DFT results

Y6C2NTe3 (C2/m) / r2SCAN meta-GGA / average Bader charge of Y: 1.79 e / average Bader charge of C: -2.35 e / average Bader charge of N: -2.02 e / average Bader charge of Te: -1.35 e
La4B3C4 (P2/m, monoclinic) / r2SCAN meta-GGA / average Bader charge of La: 1.68 e / average Bader charge of B: 0.82 e / average Bader charge of C: -2.30 e
NaPTeO5 (P-1, triclinic) / r2SCAN meta-GGA / average Bader charge of Na: 0.90 e / average Bader charge of P: 3.86 e / average Bader charge of Te: 2.50 e / average Bader charge of O: -1.45 e
CaCu2F12 (P-4m2, tetragonal) / r2SCAN+rVV10 / average Bader charge of Ca: 1.74 e / average Bader charge of Cu: 1.90 e / average Bader charge of F: -0.46 e
SnIr2Se5 (P2/m, monoclinic) / r2SCAN+rVV10 / average Bader charge of Sn: 1.11 e / average Bader charge of Ir: 0.11 e / average Bader charge of Se: -0.27 e
Ru4Rh2Pt3 (C2/m) / r2SCAN meta-GGA / average Bader charge of Ru: 0.26 e / average Bader charge of Rh: -0.01 e / average Bader charge of Pt: -0.34 e
Zn3TeS2 (Cc, monoclinic) / r2SCAN meta-GGA / average Bader charge of Zn: 0.85 e / average Bader charge of Te: -0.62 e / average Bader charge of S: -0.96 e
CuNiMnSe3 (P2_1/m, monoclinic) / r2SCAN+rVV10 / average Bader charge of Cu: 0.37 e / average Bader charge of Ni: 0.26 e / average Bader charge of Mn: 1.04 e / average Bader charge of Se: -0.56 e